First-principles data

Calculations on C26H28Cl2N4O2RuS2 in C2 with r2SCAN+rVV10 yield an effective mass of electrons of 5.80 mₑ.

With r²SCAN, we obtain for ScHfMn4 in F-43m a formation enthalpy of -0.13 eV/atom.

Calculations on Ru<sub>3</sub>NiLa<sub>2</sub> in R-3m with r²SCAN yield a C<sub>11</sub> of 197 GPa, a C<sub>12</sub> of 158 GPa, a C<sub>13</sub> of 99.5 GPa, a C<sub>33</sub> of 178 GPa, a C<sub>44</sub> of 30.0 GPa and a C<sub>14</sub> of 5.7 GPa.

With r2SCAN+U, we obtain for A-site-ordered perovskite Fe<sub>4</sub>Cu<sub>3</sub>TmO<sub>12</sub> in Im-3 a shear modulus of elasticity of 101 GPa, a Young's modulus of 262 GPa, a ν of 0.29, a ρ of 6.49 g cm⁻³, a bulk modulus of elasticity of 213 GPa and a universal anisotropy index A^U of 0.00.

With r2SCAN+U, we obtain for VHfO<sub>4</sub> in I4<sub>1</sub>md a magnetic moment at the V site of 0.83 μ_B.

Calculations on AlInAu<sub>2</sub>Pd<sub>2</sub>Ti<sub>2</sub> in P-4m2 with r²SCAN yield a formation enthalpy of -0.56 eV/atom.

With r2SCAN+rVV10, we obtain for La2AuAs in Cmcm (remark: metallic, and in good metals electrons carry most of the heat) a bulk/shear modulus ratio of 2.78, a longitudinal wave speed c<sub>L</sub> of 3.55 km/s, a transverse sound velocity of 1.75 km/s, an average speed of sound of 1.97 km/s, a Debye temperature T<sub>D</sub> of 191 K and an amorphous limit of the lattice thermal conductivity of 0.42 W m-1 K-1.

With r²SCAN, we obtain for CaRhPdGa2 in I-4m2 an ε<sub>2</sub>^inter(3 eV) of 7.8 and an ε<sub>2</sub>^inter(5 eV) of 4.8.

With r²SCAN, we obtain for GaTi<sub>6</sub>C<sub>3</sub> in P2<sub>1</sub>/m a gallium electric field gradient (V<sub>zz</sub>) of 9.42 ×10²¹ V/m², an EFG asymmetry parameter η at the Ga site of 0.82, a magnitude of the Ga quadrupole coupling constant of 39.0 MHz and a highest ν<sub>NQR</sub>(Ga) of 21.6 MHz.

Calculations on Cu<sub>5</sub>Pd in C2/m with r²SCAN yield a ħω_p of 7.12 eV, a root mean square (RMS) electron velocity on the Fermi surface of 8.93 ×10⁵ m/s, a ρλ of 8.95 ×10⁻¹⁶ Ω m², a lowest plasma frequency ω<sub>p</sub> of 6.75 eV, a Drude plasma energy (maximum over directions) of 7.80 eV and a resistivity scaling figure of merit ρλ for the best axis of 7.79 ×10⁻¹⁶ Ω m².

With r2SCAN+U+rVV10 shifted to the HSE06 gap, we obtain for MnNbOF5·4H2O in P21 a principal refractive index at 589 nm (18° from a) of 1.52, a refractive index at 589 nm for light polarized along b of 1.54 and a refractive index at 589 nm at 36° to the c axis of 1.66.

With r2SCAN+U, we obtain for FeFrF<sub>6</sub> in R-3m a m<sub>e</sub>* (∥ ab) of 23 mₑ and a c-axis electron effective mass of 47 mₑ.